First-principles data

Q: What does DFT (PBEsol) give for a neutral magnesium vacancy in tetragonal MgLiFrTe<sub>2</sub> (I-4m2, tetragonal) (calculated in a cell of 25 atoms)?
A: The total spin moment m<sub>s</sub> of the cell is 2 Bohr magnetons and the largest single-site spin moment (m<sub>max</sub>) is 0.236 Bohr magnetons.

Q: What does DFT (PBEsol) give for Bi substituting for Hf in tetragonal SrHfO3 (I4/mcm) (1 in 8) (remark: doubtful)?
A: The total spin moment m<sub>s</sub> of the cell is 0.110 Bohr magnetons and the largest single-site spin moment (m<sub>max</sub>) is 0.018 Bohr magnetons.

Task: estimate the DD-r2SCANH result for a barium substitutional on potassium in cubic HgKRbTe (F-43m, cubic) (1/8 substitution) (remark: doubtful).
Answer: total spin moment m<sub>s</sub> of the cell 1 Bohr magnetons

Q: What does HSE06 hybrid DFT give for Zr substituting for Ni in NiAl2O4 (I41/amd) (1 in 4)?
A: The total spin moment m<sub>s</sub> of the cell is 4 Bohr magnetons and the largest single-site spin moment (m<sub>max</sub>) is 1.456 Bohr magnetons.